Simulation summary

BEEF-vdW run on Ag6SbNbS8 (space group P-4m2) finished: atomic volume = 32.0 Å³/atom
BEEF-vdW run on Co2 Ga1 Sc3 (space group P4/mmm, #123), no spin finished: electronic DOS in a window of about ±0.4 eV centered on the Fermi energy = 0.657 states/eV per atom, energy relative to the ferromagnetically initialized state = 34.39 meV per Co atom
PBE0 run on Cd1 Pb2 Se4 Zn1 (space group P3m1, #156) finished: calculated lowest direct band-gap energy E_dir = 2.604 eV
PET-OMat-S (machine-learned potential) run on Cd2 Mg2 Te5 Zn1 (space group Imm2, #44) finished: formation energy per atom = -0.63 eV atom⁻¹
r²SCAN+D3(BJ) run on O3 S1 (space group P-42_1c, #114), at 4 GPa finished: relative volume change = -12.32 %
r²SCAN run on F4 Sr1 Zn1 (space group I4_1/a, #88), +1% biaxial strain in the (100) plane finished: median optical transition energy = 14.25 eV, E(ε) − E(0) = 0.335 meV/atom, ⟨σ_∥⟩ (tension positive) = 0.723 GPa
SevenNet-l3i5 (machine-learned potential) run on ZnGeH6 (space group R-3) finished: modulus of rigidity (Hill average) = 13.77 GPa, aggregate Young's modulus Y (VRH) = 34.92 GPa, c11 = 41.47 GPa, c12 = 10.80 GPa, c13 = 18.83 GPa, c33 = 50.02 GPa
r²SCAN run on As1 B1 Ga1 P1 (space group R3m, #160) finished: a-axis lattice constant = 3.604 angstrom, cell parameter along the c axis = 18.10 angstrom, density ρ = 4.563 g/cm³, nearest-neighbor distance averaged over all atoms = 2.157 angstrom
r²SCAN run on Ba2 Sn1 Zn7 (space group P-4m2, #115), on the lattice of Ba2Zn7Al finished: electronic DOS in a window of about ±0.2 eV centered on the Fermi energy = 0.628 states/eV per atom
HSE06 run on MgZrF6 (space group Fm-3m) finished: a-axis lattice constant = 7.991 angstrom, density ρ = 2.988 g/cm³, nearest-neighbor distance averaged over all atoms = 1.990 angstrom
r²SCAN run on BaVAs2O8 (space group C2/m), at 15 GPa finished: magnetization M = 0.08 μB per atom
r²SCAN run on Cl6 K1 Na1 Np1 (space group Cm, #8) finished: calculated band gap = 1.14 eV
LDA run on C2 Cl4 N3 P1 (space group Cmcm, #63), -1% uniaxial strain along [001] finished: calculated lowest direct band-gap energy E_dir = 3.719 eV
r²SCAN+SOC run on Ga1 Mg1 Ni2 (space group Fm-3m, #225) finished: electronic DOS in a window of about ±0.2 eV centered on the Fermi energy = 0.586 states/eV per atom
TPSS run on Nb2Ga (space group I4/mmm) finished: calculated band gap = 0.00 eV
r²SCAN run on Mn7 Ni1 (space group Pmmm, #47) (remark: doubtful) finished: electronic DOS in a window of about ±0.2 eV centered on the Fermi energy = 0.914 states/eV per atom, degree of spin polarisation around E_F = -4.09 %, largest atomic spin magnetic moment = 2.788 μB
TPSS run on Ge1 Se6 Sn2 (space group P-3m1, #164) (remark: doubtful: it includes the strain energy of another functional's geometry) finished: formation energy per atom = -0.31 eV atom⁻¹
r²SCAN run on Al1 Ga4 N8 Sc1 Y2 (space group Amm2, #38) finished: median optical transition energy = 6.449 eV
GGA-PBEsol run on Sc2Te3 (space group Fddd), +1.5% biaxial strain in the (100) plane, other dimensions held finished: calculated band gap = 0.00 eV
LDA run on Cl4 Li2 Mn1 (space group I-42m, #121), +0.8% biaxial strain in the (001) plane finished: largest atomic spin magnetic moment = 4.159 μB, MAE per atom (> 0 for easy axis) = -0.001 meV/atom, uniaxial magnetocrystalline anisotropy constant K_u (positive for easy axis) = -0.009 MJ/m³, local orbital moment on the most magnetic species = 0.006 μB, E(ε) − E(0) = -0.012 meV/atom, ⟨σ_∥⟩ (tension positive) = 0.094 GPa
G0W0+BSE run on C2H3AuClN (space group P2_1/m, #11), at 1.5 GPa finished: ground-state direct-exciton binding energy = 0.924 eV, lowest bright exciton energy = 4.453 eV, refractive index at 589 nm including excitonic effects = 1.984
MS0 run on Ag1 Na2 O2 Tl1 (space group I4/mmm, #139) finished: electronic DOS in a window of about ±0.2 eV centered on the Fermi energy = 0.041 states/eV per atom
SevenNet-l3i5 (machine-learned potential) run on As3 S1 Sc4 (space group Cmmm, #65) finished: modulus of rigidity (Hill average) = 38.48 GPa, aggregate Young's modulus Y (VRH) = 99.58 GPa, ν_VRH = 0.294, polycrystalline longitudinal sound velocity = 5.420 km/s, speed of sound (shear waves, polycrystal) = 2.929 km/s, Debye temperature Θ_D from the average sound velocity = 357.3 K
HISS run on Au2 Ca1 La1 Pb2 (space group P-3m1, #164) finished: atomic volume = 26.2 Å³/atom
HSE06 run on Sc2In3AlN6 (space group P3m1), +3.6% biaxial strain in the (0001) plane, other dimensions held finished: calculated lowest direct band-gap energy E_dir = 2.176 eV, E(ε) − E(0) = 44.24 meV/atom, ⟨σ_∥⟩ (tension positive) = 16.30 GPa
GGA-PBEsol run on La2 Sb1 Se1 (space group P4/mmm, #123) finished: atomic volume = 30.6 Å³/atom
r²SCAN run on Cs3 Ga1 O6 Tl2 (space group C2/m, #12), +0.75% biaxial strain in the (010) plane finished: m_e* = 0.31 m_e
GGA-PBEsol run on Ag3 Pt1 (space group P6_3/mmc, #194), started as P63/mmc finished: electronic DOS in a window of about ±0.2 eV centered on the Fermi energy = 0.297 states/eV per atom, modulus of rigidity (Hill average) = 31.60 GPa, aggregate Young's modulus Y (VRH) = 87.68 GPa, energy relative to the I4/mmm phase = 163.4 meV/atom, ν_VRH = 0.387, polycrystalline longitudinal sound velocity = 3.759 km/s
PET-OMat-S+D3(BJ) (machine-learned potential) run on ZrTi2Pt3Si3 (space group P3m1) finished: c44 = 64.17 GPa, ν_VRH = 0.318, polycrystalline longitudinal sound velocity = 5.398 km/s, speed of sound (shear waves, polycrystal) = 2.789 km/s, Debye temperature Θ_D from the average sound velocity = 360.0 K
r²SCAN run on N3 Nb1 Sr3 (space group Cmcm, #63) finished: atomic volume = 20.2 Å³/atom
HSE06 run on Mg3VO4 (space group Cmmm) finished: largest atomic spin magnetic moment = 2.587 μB
PET-OMat-S (machine-learned potential) run on Mn1 Nb6 Tl1 (space group Pm-3, #200) finished: atomic volume = 17.9 Å³/atom